tetragonal CoGeHf4 [No. 97] / r2SCAN meta-GGA / quadrupole coupling size (Co): 1.38 MHz / highest NQR line (Co): 0.295 MHz / field gradient Vzz (Ge): 6.14 ×10²¹ V/m² / field gradient's asymmetry (Ge): 0.01 / quadrupole coupling size (Ge): 29.1 MHz / highest NQR line (Ge): 4.85 MHz
tetragonal Al2CuFeRh4 [No. 123] / r2SCAN meta-GGA / quadrupole coupling size (Cu): 0.975 MHz / highest NQR line (Cu): 0.487 MHz
tetragonal AlNi3Ti2 [No. 123] / r2SCAN meta-GGA / quadrupole coupling size (Al): 3.31 MHz / highest NQR line (Al): 0.992 MHz
rhombohedral Ag9Bi2Sr [No. 166] / r2SCAN meta-GGA / quadrupole coupling size (Bi): 251 MHz / highest NQR line (Bi): 41.9 MHz
ZrTa2Te6 [C2/m] / r2SCAN+rVV10 / quadrupole coupling size (Ta): 1403 MHz / highest NQR line (Ta): 299 MHz
monoclinic Rb2Mo2O5(C2O4)2·2H2O [No. 14] / r2SCAN+U+rVV10 / quadrupole coupling size (Mo): 5.41 MHz / highest NQR line (Mo): 1.50 MHz
tetragonal Ba2Cu2HgO6Sr [No. 123] / r2SCAN+U / quadrupole coupling size (Sr): 46.1 MHz / highest NQR line (Sr): 7.68 MHz / field gradient Vzz (Cu): -4.39 ×10²¹ V/m² / field gradient's asymmetry (Cu): 0.00 / quadrupole coupling size (Cu): 23.4 MHz / highest NQR line (Cu): 11.7 MHz
monoclinic Pd2Te4V [No. 12] / r2SCAN meta-GGA / quadrupole coupling size (V): 3.88 MHz / highest NQR line (V): 0.795 MHz
trigonal CoMgO6Te [No. 149] / r2SCAN+U / quadrupole coupling size (Co): 139 MHz / highest NQR line (Co): 29.7 MHz / field gradient Vzz (Te): 5.18 ×10²¹ V/m² / field gradient's asymmetry (Te): 0.00 / field gradient Vzz (O): -12.4 ×10²¹ V/m² / field gradient's asymmetry (O): 0.48
SrAl2O4 [P6122] / r2SCAN meta-GGA / quadrupole coupling size (Al): 2.66 MHz / highest NQR line (Al): 0.784 MHz
monoclinic CuNi [No. 12] / r2SCAN meta-GGA / quadrupole coupling size (Cu): 3.72 MHz / highest NQR line (Cu): 1.86 MHz
tetragonal Ga2NiPtSr [No. 129] / r2SCAN meta-GGA / quadrupole coupling size (Ni): 6.05 MHz / highest NQR line (Ni): 3.03 MHz